First-principles data

Task: estimate the r2SCAN molecular dynamics result for the recoil ejection of H2O from the surface of α-quartz SiO2(0001) with 9.7 geminal silanols per nm², then modified (added HCl: 4.2 per nm²) (kick along the outward normal to the group H2O as a whole, which has 1 O-Si bond to the surface and whose O lies 3.30 Å below the highest atom, 1.44 nm² cell at 0 K, one trajectory after a recoil of 7.016 eV) (remark: may be off, as the trajectory didn't conserve energy well).
Answer: outward normal displacement Δz of H2O at 6.47 fs 0.53 Å, outward normal displacement Δz of H2O at 14.95 fs 1.03 Å, outward normal displacement Δz of H2O at 33.98 fs 1.50 Å, outward normal displacement Δz of H2O at 121.77 fs 2.01 Å, outward normal displacement Δz of H2O at 147.99 fs 2.51 Å and outward normal displacement Δz of H2O at 173.53 fs 3.01 Å